DFT results

compound  space group  method  remark  formation energy per atom [eV atom⁻¹]
La2Pd4ZnHg3  C222  BEEF-vdW  -  -0.45
Zr5Ru4Cu  P4/mmm  r2SCAN  -  -0.60
VWPd4  P4/mmm  HSE06  doubtful: it includes the strain energy of another functional's geometry  -0.17
Y4S3O4  Amm2  r2SCAN  -  -3.22